{"formula": "hydrogen-covered GaN(0001)", "case": "reaction SiH2Cl2(g) + H* → SiH2Cl* + HCl(g) (exchange with a surface group; the molecule's Cl atom bonds to the surface group's H atom, and the rest of the molecule stays on the surface) at a surface Ga atom, H-covered to 0.75 monolayer, 1.05 nm² periodic surface cell", "xc": "r2SCAN+rVV10", "zero-point correction to the activation barrier from an intermediate [eV]": -0.09, "ZPE(TS) − ZPE(separated reactants) [eV]": -0.07, "zero-point energy correction to the adsorption energy before reaction [eV]": 0.02, "change in zero-point energy from the separated reactants to the separated products [eV]": -0.06}